Simulation summary

Compound, Space group, System, Functional, Remark, Result, observed
monoclinic AlZn2AuLa4, No. 12, -, HSE06, -, "near-Fermi-level density of states (DOS, window half-width ≈ 0.4 eV) 0.704 states/eV per atom", -
Rh8Ti, -, "thin film exposing the (110) face, ~11 Å thick ({100} of the parent cubic lattice), outermost Rh replaced by Pd", N12, -, theoretical VBM–CBM gap 0.00 eV, -
trigonal Nb2ZrSi2C5, No. 156, "As on the C site (next to 4 Nb), substituted fraction x = 1/20", AM05, -, "near-Fermi-level density of states (DOS, window half-width ≈ 0.4 eV) 0.257 states/eV per atom", -
Al, I4/mmm, "Pb substituting for Al, 1 in 36", LDA, doubtful: it includes the strain energy of another functional's geometry, substitution energy 1.36 eV, -
orthorhombic PtBa3As4, No. 71, "neutral He in an interstitial position, 40 atoms per supercell, pure elements as reference", r2SCAN+D3(BJ), -, E_f 0.31 eV, -
orthorhombic AlGa2N2As, No. 44, -, HSE06, doubtful: it includes the strain energy of another functional's geometry, enthalpy of formation -0.43 eV atom⁻¹, -
monoclinic GaIn2BiS6, No. 11, -, PBEsol, -, theoretical minimum vertical band gap 1.839 eV, -
cubic HgLiK2F6, No. 225, -, PBEsol, -, compression modulus 46 GPa, -
monoclinic Co2Fe7Zr2Hf, No. 5, -, PET-OMat-S (machine-learned potential), -, V/N 13.7 Å³ per atom, -
orthorhombic ordered Cd0.5Zn0.5O (100), No. 33, thickness t = 14.7 Å, PBEsol, -, VBM depth below vacuum 5.64 eV, -
trigonal Bi2SrO6, No. 162, -, HSE06@PBE, -, theoretical VBM–CBM gap 2.75 eV, optical gap = 1.93 eV (diffuse reflectance)
rhombohedral NbSc3O, No. 166, "Ta on the Nb site, substituted fraction x = 1/7", HSE06, -, substitution energy 0.34 eV, -